Calculated properties

NiAs-type VP (P63/mmc) / MS2 (remark: doubtful: it includes the strain energy of another functional's geometry) / formation energy from the elements -0.79 eV per atom; vs expt.: formation enthalpy -255.2 kJ/mol, or -1.322 eV/atom (298 K)